Simulation summary

When the reaction O-H* + HfCp(NMe2)3 → O-Hf(C5H5)(NMe2)2* + HNMe2 (with further changes of bonds; HfCp(NMe2)3 = (cyclopentadienyl)tris(dimethylamido)hafnium) on TiN(111) covered by a complete O layer continuing the N sublattice, with H on one third of the O atoms (surface cell area 0.93 nm²) is calculated with r²SCAN+rVV10 (remark: other bonds change too), the newly formed Hf-O bond length in the product is 2.22 Å.